Calculated properties

r2SCAN run on Y₂Rh₃IrP₄ [P4̄m2] finished: volume = 15.9 Å³ per atom
r2SCAN run on SrNb₂O₄ [Pbcm] finished: elastic constant (C11) = 352 GPa, elastic constant (C12) = 59.8 GPa, elastic constant (C13) = 115 GPa, elastic constant (C22) = 302 GPa, elastic constant (C23) = 53.9 GPa, elastic constant (C33) = 346 GPa
r2SCAN run on Ca₂Pt₂Cd [Immm] finished: states at Fermi level with spin-orbit coupling = 0.40 per eV per atom
r²SCAN+rVV10 run on U₂O₂IBr [P4mm] finished: hole mass (in the ab plane) = 10 m_e, hole mass (along c) = 17 m_e
r²SCAN+rVV10 run on HoBr₂Cl [C2/m] finished: formation energy = -2.31 eV per atom
r2SCAN run on YCuZn3 [Cmcm] finished: calculated band gap = 0.00 eV
r²SCAN+rVV10 run on Sr2ZnBr6 [P21/c] finished: energy above hull = 15 meV/atom, cohesive energy = 3.55 eV/atom, density = 4.60 g/cm³
r2SCAN run on Ba₂MnS₃F₂ [Pnma] finished: electrons per atom (filled shells, F 2p) = 5.8, band centre from the valence band top (filled shells, F 2p) = -4.47 eV
r2SCAN run on Pd₃Pt₃In [P6₃/m] finished: nearest neighbours (Pd–Pt) = 2.73 Å, nearest neighbours (Pt–In) = 2.76 Å
r²SCAN+U shifted to the HSE06 gap run on Cs₂K₄Fe₂O₅ [C2/m] finished: onset of direct absorption at 1 per μm = 3.31 eV, calculated onset above band gap = 0.39 eV, onset of direct absorption at 10 per μm = 3.71 eV, direct absorption at 589 nm = 0.00 per μm, efficiency of an ideal solar cell 0.5 μm thick by direct absorption = 2.0 %
r2SCAN run on Ca₂Cu₄ZnGa₃ [P4̄m2] finished: unscreened plasma energy of free electrons = 6.05 eV, least unscreened plasma energy over polarisations = 5.51 eV, lowest plasmon = 12.71 eV, plasmonic quality −ε1/ε2 at 633 nm = 1.1, sunlight absorbed by an opaque piece = 25 %, daylight through a 10 nm film = 32 %
r²SCAN+rVV10 run on C₁₄H₁₀O₂N₂Cl₂ [P1̄] finished: hole mass (at 3° from the normal to the ab plane) = 0.93 m_e, hole mass (along b) = 6.6 m_e, hole mass (at 2° from the normal to the bc plane) = 27 m_e